Q: What does PBEsol+DMFT give for VZr₂CN₂ in No. 44?
A: The largest lasting moment of a d shell in the paramagnet is 0.824 μB, the largest instantaneous moment of a d shell is 1.926 μB and the mass enhancement of the quasiparticles is 1.879.

Q: What does PBEsol+DMFT give for NiSnF6 in R-3?
A: The largest lasting moment of a d shell in the paramagnet is 1.930 μB and the largest instantaneous moment of a d shell is 1.948 μB.

Task: estimate the PBEsol+DMFT result for TaMoGe₂Si₂ in No. 38.
Answer: largest lasting moment of a d shell in the paramagnet 0.064 μB, largest instantaneous moment of a d shell 1.728 μB and mass enhancement of the quasiparticles 1.046

Task: estimate the PBEsol+DMFT result for ScNi₂Al intermetallic in No. 123.
Answer: largest lasting moment of a d shell in the paramagnet 0.071 μB, largest instantaneous moment of a d shell 0.983 μB and mass enhancement of the quasiparticles 1.169

Q: What does PBEsol+DMFT give for Li2Nb2Se3S in P3m1?
A: The largest lasting moment of a d shell in the paramagnet is 0.058 μB and the largest instantaneous moment of a d shell is 1.684 μB.

Q: What does PBEsol+DMFT give for wolframite-type InVO4 in P2/c?
A: The largest lasting moment of a d shell in the paramagnet is 0.000 μB and the largest instantaneous moment of a d shell is 1.452 μB.

Q: What does PBEsol+DMFT give for hafnium tantalum vanadium nitride (Hf₂TaV₃N₆) in No. 155?
A: The largest lasting moment of a d shell in the paramagnet is 0.176 μB, the largest instantaneous moment of a d shell is 1.707 μB and the mass enhancement of the quasiparticles is 1.159.

Q: What does PBEsol+DMFT give for CuO in P42/mmc (+4.5% biaxial strain in the (100) plane, other dimensions held)?
A: The largest lasting moment of a d shell in the paramagnet is 0.872 μB and the largest instantaneous moment of a d shell is 0.955 μB.

Task: estimate the PBEsol+DMFT result for LuPd₂Ga₂ intermetallic in No. 139 (same cell size and shape as LuPd₂Si₂).
Answer: largest lasting moment of a d shell in the paramagnet 0.023 μB, largest instantaneous moment of a d shell 0.755 μB and mass enhancement of the quasiparticles 1.012

Q: What does PBEsol+DMFT give for LiFeZrSnO6 in R3 (remark: not the ground state)?
A: The largest lasting moment of a d shell in the paramagnet is 4.711 μB and the largest instantaneous moment of a d shell is 4.738 μB.

Task: estimate the PBEsol+DMFT result for MnPt₅ intermetallic in No. 65.
Answer: largest lasting moment of a d shell in the paramagnet 3.982 μB and largest instantaneous moment of a d shell 4.083 μB

Task: estimate the PBEsol+DMFT result for Ti₄MoNi intermetallic in No. 123.
Answer: largest lasting moment of a d shell in the paramagnet 0.226 μB, largest instantaneous moment of a d shell 1.757 μB and mass enhancement of the quasiparticles 1.212

Task: estimate the PBEsol+DMFT result for HfTiNbN3 in I4mm.
Answer: largest lasting moment of a d shell in the paramagnet 0.095 μB, largest instantaneous moment of a d shell 1.602 μB and mass enhancement of the quasiparticles 1.145

Task: estimate the PBEsol+DMFT result for titanium aluminum oxide (TiAlO₃) in No. 148.
Answer: largest lasting moment of a d shell in the paramagnet 0.628 μB, largest instantaneous moment of a d shell 1.360 μB and mass enhancement of the quasiparticles 2.169

Q: What does PBEsol+DMFT give for TiAuGa intermetallic in No. 216 (ε_biax = -1.2% in the (001) plane)?
A: The largest lasting moment of a d shell in the paramagnet is 0.025 μB and the largest instantaneous moment of a d shell is 1.626 μB.

Task: estimate the PBEsol+DMFT result for chromium mononitride in No. 186 (same cell size and shape as MoN).
Answer: largest lasting moment of a d shell in the paramagnet 1.345 μB, largest instantaneous moment of a d shell 2.298 μB and mass enhancement of the quasiparticles 2.057